Simulation summary

When gaseous WOCl4 in the saturated vapor over solid WOCl4 (chain structure, space group I4, 1 formula unit per primitive cell) is calculated with r2SCAN-D4//rev-vdW-DF2 (remark: the same calculation in rev-vdW-DF2 missed its lab check on differences between like compounds; melting and decomposition are ignored), the mole fraction (at the temperature where the vapor pressure is 1 Torr) is 1. When Sc2Pd [Fd-3m] (r2SCAN structure) is calculated with HSE06 + Boltzmann transport with a constant relaxation time (remark: the same calculation in r2SCAN missed its lab check on Hall coefficients for a constant mean free path; it has a gap, or nearly one, in some functional, so may be no metal), the ordinary weak-field Hall coefficient at 295 K (negative if electron-like) is 4.43 ×10⁻¹⁰ m³/C. When HCl adsorbed on W(110) is calculated with optB88-vdW//rev-vdW-DF2 (remark: the same calculation in rev-vdW-DF2 missed its lab check), the adsorption energy (negative if bound) is -0.35 eV. We ran r2SCAN+rVV10 with HSE06 band edges on an As atom occupying a Te lattice site in zinc-blende ZnTe (chemical potentials referenced to the elemental phases) (remark: not checked against measurements) and found that its formation energy with Fermi level in mid gap is 0.55 eV and its most stable charge with Fermi level in mid gap is -1 e. When an O atom (bonded to 3 Ga; 3.63 Å from the defect) at interstitial H (charge -1; as a hydroxyl; nearest metals Ga at 2.6 Å, Zn at 2.7 Å, Ga at 3.1 Å, Ga at 3.2 Å and Ga at 3.3 Å) in amorphous Ga-Zn oxide (Ga:Zn = 5:1) is calculated with r²SCAN (remark: not checked against measurements; a learned potential made the glass; metals trap two of the electrons, and in HSE06 such forms are almost never as stable as charge +1; includes a lasting rearrangement of the glass; without the cell's charged background, about 0.2 eV higher per unit of positive charge; with the core hole its sign may differ), the initial-state O 1s binding-energy shift (relative to its element's mean in the defect-free film) is 0.65 eV and the initial-state O 1s binding-energy shift (relative to the same atom without the defect) is -0.01 eV. We ran r2SCAN+rVV10//rev-vdW-DF2 on an adsorbed layer of SiF on Si-terminated TaSi2(10-12) (in-plane cell area 1.53 nm²) (remark: not checked against measurements; the surface itself rearranges; lies above a mixture of thinner and denser layers in rev-vdW-DF2) and found that its mean formation energy per adsorbate (5.9 per nm², against HF(g), SiH4(g) and H2(g)) is -1.68 eV. When an O atom (bonded to 3 In at 2.04 to 2.19 Å) in amorphous In-Ga-Zn oxide (In:Ga:Zn = 3:1:2) (defect-free, quenched sample 7) is calculated with r²SCAN (remark: such values missed their lab check; a learned potential made the glass), the quadrupole coupling C_Q of ¹⁷O is 2.53 MHz and the field-gradient asymmetry η is 0.56. When the band of the N-H stretch of NH bonded to two Si (2 modes per cell) on a-Si2N2O surface model with a mixed termination of NH2 at 1.7/nm², OH at 3.4/nm² and NH at 3.4/nm² (in-plane cell area of 1.2 nm²) is calculated with GGA-PBEsol (remark: one small patch, and a learned potential made the glass), the mean length of the stretching bonds is 1.025 Å. We ran scalar-relativistic ωB97M-V on a pair of neutral Fe and Se atoms in vacuum (b = 0 trajectory on the lowest electronic state found, as a function of relative translational energy) (remark: not checked against measurements) and found that its distance of closest approach (at 1000 eV) is 0.558 Å and its distance of closest approach (at 3000 eV) is 0.3896 Å. We ran HSE on interstitial H near the interface of GeO2 on Ge(001) (6.3 Å into the Ge from interface 1, bonded to 2 Ge at charge +1, bonded to 1 Ge at charge -1) (remark: one site in one model; this method missed its lab check) and found that its isotropic Ge-73 hyperfine coupling of the atom with the most spin (charge state 0) is -109.6 MHz. When a pair of neutral Nb and W atoms in vacuum (ΔE = E_pair − ΣE_atom, lowest electronic state identified) is calculated with scalar-relativistic ωB97M-V (remark: not checked against measurements), the interaction energy (0.8 Å apart) is 607.8 eV, the interaction energy (0.9 Å apart) is 360.1 eV and the interaction energy (1 Å apart) is 214.2 eV. We ran r²SCAN on P-doped Σ11 (113)[1-10] symmetric tilt grain boundary in fcc Cu (one segregated atom for every 0.85 nm² of boundary) (remark: this method missed its lab check) and found that its segregation energy from a substitutional site in bulk Cu (negative if bound) (most stable site) is -0.25 eV.